DFT results

* SiH₄ on the clean W-terminated WC(0001) surface, coverage 1.14 per nm², intact: vdW-DF2 (remark: at best metastable, as a reacted form is lower in r2SCAN+rVV10) shortest bond from adsorbate Si to surface W 2.60 Å
* SiH₂ on clean W(110), coverage 0.88 per nm², intact: rev-vdW-DF2 (remark: at best metastable, as a reacted form is lower in r2SCAN+rVV10) shortest bond from adsorbate Si to surface W 2.47 Å